Ti₂CO(0001) slab (space group No. 166); r²SCAN; surface energy σ 1.73 J m⁻²
Ti₃Ru₂OsP₃(1 3 1) slab (space group No. 38); r2SCAN+rVV10; surface energy σ 2.00 J m⁻²
TbFe₆Sn₄(01-12) slab (space group No. 166); r²SCAN; surface energy σ 0.86 J m⁻²
HfCoAl₂(0 4 1) slab (space group No. 63), no spin; r²SCAN; surface energy σ 2.15 J m⁻²